DFT results

Within PBEsol+D3(BJ), the sodium cadmium fluoride NaCdF3 [#221] is found to have an optical constant k at λ = 193 nm of 0.449.

the magnesium zinc tin oxide Mg2ZnSnO4 [#12] was studied in GGA-PBEsol (remark: doubtful: it relaxed to a cell whose proportions differ from the given one's by over 8%), where its optical constant k at λ = 193 nm equals 1.070.

Within GGA-PBEsol, Na2CAs2 [#139] is found to have an optical constant k at λ = 193 nm of 1.483.

YLiO2 [P63/mmc] was studied in GGA-PBEsol, where its optical constant k at λ = 193 nm equals 1.210, its n∞ (orientational average) equals 1.864 and its birefringence Δn (ne − no) equals -0.236.